Simulation summary

silicon diffusion via Si⁰-Si²⁺-O at the model A SiO₂/Si(001) interface (entry 22, Si-Si bond length 2.38 Å, Si-O-Si bond angle 139°) was studied in r2SCAN (CP2K, on a learned potential's structure, mesh: 2), where its formation energy E_f relative to the atom in bulk crystalline Si equals 3.83 eV.